Computed values

Compound & Space group & Functional & Result \\
\hline
SrCo3O6 & C2/m & r²SCAN & volume per atom 11.8 Å³ per atom \\
ordered Cd$_{0.2}$Zn$_{0.8}$S & P3m1 & r²SCAN & heat of formation -0.92 eV/atom \\
Ba(BF4)2 & C2/m & HSE & theoretical minimum direct band gap 10.65 eV \\
K2LiInAs2 & Cmce & r2SCAN+rVV10 & modulus of rigidity 18 GPa; modulus of elasticity 45 GPa \\